Computed values

Zr4O in R-3, #148, neutral O vacancy defect (site 1 of 2), simulation box of 30 atoms by hybrid DFT (HSE06) => electronic density of states near the Fermi level (within about 0.4 eV) 0.422 states/eV per atom
Al4Ga2N3As3 in P3m1, #156 by optB86b-vdW => electronic density of states near the Fermi level (within about 0.4 eV) 0.087 states/eV per atom
RhZrMg2 in F-43m, #216, Sn dopant on a Mg site (next to 4 Mg and 4 Zr), 1 of 16 replaced by MS-PBEl => electronic density of states near the Fermi level (within about 0.4 eV) 0.743 states/eV per atom
TaWMo3 in I4mm by DFT (PBEsol) => electronic density of states near the Fermi level (within about 0.4 eV) 0.438 states/eV per atom, GH 130.6 GPa, Hill-averaged Young's modulus 338.4 GPa, second-order elastic constant C11 495.6 GPa, second-order elastic constant C12 169.2 GPa, second-order elastic constant C13 167.2 GPa
Al4NiPtRu2 in R-3m, #166, neutral H in an interstitial position, simulation box of 32 atoms by hybrid DFT (HSE06) => electronic density of states near the Fermi level (within about 0.4 eV) 0.265 states/eV per atom
Ti3AuAl2 in P4/mmm by WC => electronic density of states near the Fermi level (within about 0.4 eV) 0.918 states/eV per atom
WNb2Se2Te4 in P3m1, #156, neutral Nb vacancy defect (site 1 of 2), simulation box of 36 atoms by rVV10 => electronic density of states near the Fermi level (within about 0.4 eV) 0.530 states/eV per atom
Ca2Pt4NiGe3 in P-4m2, neutral Ca vacancy, 30-atom cell by hybrid DFT (HSE06) => electronic density of states near the Fermi level (within about 0.4 eV) 0.454 states/eV per atom
Ni2CaSiAs in I4mm, #107, neutral As antisite on the Ni site, simulation box of 25 atoms by HSE03 => electronic density of states near the Fermi level (within about 0.4 eV) 0.362 states/eV per atom
YZrN2 in P4/mmm, Ti substituting for Y, 1 in 8 by SCAN+rVV10 => electronic density of states near the Fermi level (within about 0.4 eV) 0.254 states/eV per atom
GaZn5Mn2 in Pbam, #55 by DFT (r2SCAN) => electronic density of states near the Fermi level (within about 0.4 eV) 0.382 states/eV per atom, spin polarization around the Fermi energy -34.27 %, largest local spin magnetic moment μ_spin 3.523 Bohr magnetons
tin monoxide, N dopant on an O site in a sheet, 5.56% N-doped by r2SCAN+rVV10 => electronic density of states near the Fermi level (within about 0.4 eV) 0.142 states/eV per atom
Zr7TaC4N4 in Pm, Mo substituting for Zr (site 3 of 7), 1 in 21 by hybrid DFT (HSE06) => electronic density of states near the Fermi level (within about 0.4 eV) 0.231 states/eV per atom
Y3PtGa3Sn2 in P31m, neutral C interstitial, 27-atom cell by DFT (r2SCAN) => electronic density of states near the Fermi level (within about 0.4 eV) 0.387 states/eV per atom
ordered Ta1.5Nb1.5WC2 in P3m1, #156, Pb dopant on a Ta site (site 2 of 3), 1 of 12 replaced by HISS => electronic density of states near the Fermi level (within about 0.4 eV) 0.269 states/eV per atom
Ge4Si5C3 in P3m1, Bi substituting for Ge (site 1 of 4), 1 in 12 by r2SCAN+SOC => electronic density of states near the Fermi level (within about 0.4 eV) 0.112 states/eV per atom